Simulation summary

HISS run on V_O defect in the interface region of a-HfO2 on a-Al2O3, mixed Al/Hf coordination (1 Al, 2 Hf), 0.9 Å inside a-HfO2 from interface 1 (remark: one site in one model; a metastable level in HSE06; the defect moves or rebonds away from this site; a nearby site is lower; a lower state of another sort isn't counted; not converged with the cell's size; a lower structure may be missing; the same calculation in HSE06 missed its lab check) finished: transition level above valence band of amorphous HfO2 (+2/+1) = 5.64 eV
TASK run on V_O–2F complex near the interface of a-HfO2 on a-SiO2, 2.0 Å into the a-HfO2 from interface 1 (remark: one site in one model; a metastable level in HSE06; the glass itself may hold the carrier; involves a charge at which the stack's own anions bond to each other; the same calculation in HSE06 missed its lab check) finished: transition level above valence band of amorphous HfO2 (+2/+1) = 0.60 eV